Calculated properties

r2SCAN+rVV10 predicts that NbSn3O8 in R-3m (at 2.5 GPa) (remark: doubtful: the average over energy may be far from the value at the Fermi level itself, and can even change the other way) has a density of electronic states g(E) within roughly 0.4 eV on either side of the Fermi level of 0.248 states/eV per atom.